First-principles data

At the r2SCAN+rVV10 level, the Pt cluster of 4 atoms on β-Si₃N₄(101̄0) carrying 4.5 NH₂/nm² and 4.5 NH/nm² (lowest form found, unreacted with the surface) (remark: this method missed its lab check; an atom lies within the surface; may include a change of the surface itself; rests on an intact structure that is metastable against reacting with the surface; the flat form isn't level) shows an energy to detach one atom as an isolated adatom of 1.94 eV.